DFT results

compound	space group	theory	result
TaSnSe<sub>2</sub>	P-6m2	r2SCAN+SOC	N(E) within ~0.2 eV of E<sub>F</sub> 0.389 states/eV per atom; average Fermi velocity 5.326 10⁵ m/s
InGa<sub>2</sub>N<sub>2</sub>Sb	Cm	r2SCAN	avg. NN distance at the N site (4 neighbors) 2.075 Å